Computed values

NbSi2 in P6_222, free-standing (0001) slab, 0.66 nm thick,, 3 atomic layers, 300 K, current along [10-10] by PBEsol + non-self-consistent spin-orbit coupling on rescaled r2SCAN geometries (remark: not checked against measurements) -> ballistic conductance divided by width (Gb/W) 5.00 G₀/nm, area-normalized ballistic conductance 0.590 ×10¹⁵ S/m², conductance per unit cross section relative to bulk in the ballistic limit 1.69, conductivity relative to bulk at the same constant relaxation time 1.44
Cu in Fm-3m, free-standing (110) slab, 0.76 nm thick,, 6 atomic layers, with 5.5 N atoms/nm² adsorbed in an ordered layer on the top face, 300 K, current along [001] by PBEsol on rescaled r2SCAN geometries (remark: not checked against measurements) -> ballistic conductance divided by width (Gb/W) 4.77 G₀/nm, area-normalized ballistic conductance 0.489 ×10¹⁵ S/m², conductance per unit cross section relative to bulk in the ballistic limit 0.437, conductivity relative to bulk at the same constant relaxation time 0.305, G_bal/G_bal,clean along the same crystal direction 0.462
Ir in Fm-3m, free-standing 1.09 nm thick (110) film, 8 atomic layers, with 9.5 O atoms/nm² adsorbed in an ordered layer on the top face, 300 K, current along [001] by PBEsol on rescaled r2SCAN geometries (remark: not checked against measurements) -> ballistic conductance divided by width (Gb/W) 14.9 G₀/nm, area-normalized ballistic conductance 1.06 ×10¹⁵ S/m², conductance per unit cross section relative to bulk in the ballistic limit 0.516, conductivity relative to bulk at the same constant relaxation time 0.230
Rh in Fm-3m, free-standing (110) slab, 1.35 nm thick,, 10 atomic layers, 300 K, current along [1-10] by r2SCAN (remark: not checked against measurements; magnetic here, unlike the bulk, perhaps spuriously; functionals differ widely on its moments) -> ballistic conductance divided by width (Gb/W) 26.6 G₀/nm, area-normalized ballistic conductance 1.53 ×10¹⁵ S/m², conductance per unit cross section relative to bulk in the ballistic limit 0.663, conductivity relative to bulk at the same constant relaxation time 0.503, fraction of the ballistic conductance carried by the more conductive spin channel 50 %
NiSi in Pnma, free-standing (010) slab, 1.17 nm thick,, 7 atomic layers, with 3.5 F atoms/nm² adsorbed in an ordered layer on the top face, 300 K, current along [100] by r2SCAN (remark: not checked against measurements) -> conductance per unit width in the ballistic limit (Fermi energy shifted by -0.2 eV) 7.07 G₀/nm, conductance per unit width in the ballistic limit (Fermi energy shifted by -0.1 eV) 7.69 G₀/nm, conductance per unit width in the ballistic limit (Fermi energy shifted by +0.1 eV) 8.90 G₀/nm, conductance per unit width in the ballistic limit (Fermi energy shifted by +0.2 eV) 8.52 G₀/nm
AlTi in P4/mmm, free-standing (111) slab, 0.23 nm thick,, indices of the four-atom cell, 1 atomic layer, 300 K, current along [1-10] by r2SCAN (remark: not checked against measurements; magnetic here, unlike the bulk, perhaps spuriously) -> conductance per unit width in the ballistic limit (Fermi energy shifted by -0.2 eV) 3.87 G₀/nm, conductance per unit width in the ballistic limit (Fermi energy shifted by -0.1 eV) 3.69 G₀/nm, conductance per unit width in the ballistic limit (Fermi energy shifted by +0.1 eV) 3.54 G₀/nm, conductance per unit width in the ballistic limit (Fermi energy shifted by +0.2 eV) 3.56 G₀/nm
AlNi in Pm-3m, free-standing (110) slab, 4.05 nm thick,, 20 atomic layers, 300 K, current along [001] by PBEsol on rescaled r2SCAN geometries (remark: not checked against measurements) -> ballistic conductance divided by width (Gb/W) 48.6 G₀/nm, area-normalized ballistic conductance 0.930 ×10¹⁵ S/m², conductance per unit cross section relative to bulk in the ballistic limit 0.935, conductivity relative to bulk at the same constant relaxation time 0.822
Mo in Im-3m, free-standing (100) slab, 1.73 nm thick,, 11 atomic layers, 300 K, current along [011] by PBEsol + non-self-consistent spin-orbit coupling on rescaled r2SCAN geometries (remark: not checked against measurements) -> conductance per unit width in the ballistic limit (Fermi energy shifted by -0.2 eV) 16.5 G₀/nm, conductance per unit width in the ballistic limit (Fermi energy shifted by -0.1 eV) 17.1 G₀/nm, conductance per unit width in the ballistic limit (Fermi energy shifted by +0.1 eV) 19.7 G₀/nm, conductance per unit width in the ballistic limit (Fermi energy shifted by +0.2 eV) 21.0 G₀/nm
Si2V in P6_222, free-standing (0001) slab, 0.84 nm thick,, 4 atomic layers, 300 K, current along [11-20] by PBEsol on rescaled r2SCAN geometries (remark: not checked against measurements) -> ballistic conductance divided by width (Gb/W) 4.87 G₀/nm, area-normalized ballistic conductance 0.448 ×10¹⁵ S/m², conductance per unit cross section relative to bulk in the ballistic limit 1.04, conductivity relative to bulk at the same constant relaxation time 1.14, majority-spin fraction of the ballistic conductance 44 %
W in Im-3m, free-standing (110) slab, 0.22 nm thick,, 1 atomic layer, 300 K, current along [001] by PBEsol + non-self-consistent spin-orbit coupling on rescaled r2SCAN geometries (remark: not checked against measurements) -> ballistic conductance divided by width (Gb/W) 9.14 G₀/nm, area-normalized ballistic conductance 3.17 ×10¹⁵ S/m², conductance per unit cross section relative to bulk in the ballistic limit 3.56, conductivity relative to bulk at the same constant relaxation time 2.75
CoSi2 in Fm-3m, free-standing (111) slab, 0.61 nm thick,, 6 atomic layers, both faces Si-terminated and cut 0.77 Å above the next Co layer, with 8.2 O atoms/nm² adsorbed in an ordered layer on the top face, 300 K, current along [1-21] by r2SCAN (remark: not checked against measurements) -> conductance per unit width in the ballistic limit (Fermi energy shifted by -0.2 eV) 5.14 G₀/nm, conductance per unit width in the ballistic limit (Fermi energy shifted by -0.1 eV) 6.94 G₀/nm, conductance per unit width in the ballistic limit (Fermi energy shifted by +0.1 eV) 6.41 G₀/nm, conductance per unit width in the ballistic limit (Fermi energy shifted by +0.2 eV) 5.87 G₀/nm
MoSi2 in I4/mmm, free-standing 0.59 nm thick (101) film, 6 atomic layers, both faces Si-terminated and cut 0.99 Å above the next Mo layer, 300 K, current along [1-1-1] by r2SCAN (remark: not checked against measurements) -> conductance per unit width in the ballistic limit (Fermi energy shifted by -0.2 eV) 5.05 G₀/nm, conductance per unit width in the ballistic limit (Fermi energy shifted by -0.1 eV) 4.69 G₀/nm, conductance per unit width in the ballistic limit (Fermi energy shifted by +0.1 eV) 4.61 G₀/nm, conductance per unit width in the ballistic limit (Fermi energy shifted by +0.2 eV) 4.88 G₀/nm